Compound & Space group & Functional & Result \\
\hline
YBr4O(ClO2) & Pc & r2SCAN+rVV10 & theoretical density 3.94 g/cc; cohesive energy E_c 3.17 eV per atom \\
Au2RbSi2 & I4/mmm & PBEsol & theoretical density 8.59 g/cc; N(E_F) 0.49 per eV per atom \\